Calculated properties

Σ83 (119)[1-10] symmetric tilt grain boundary in diamond-cubic Si | r2SCAN (remark: a lower structure may exist; may depend on the cell's size) | shortest Si-Si distance: 2.28 Å
C11b-WSi2 (413) twin | r2SCAN | shortest Si-Si distance: 2.32 Å | shortest Si-W distance: 2.47 Å | shortest W-W distance: 3.00 Å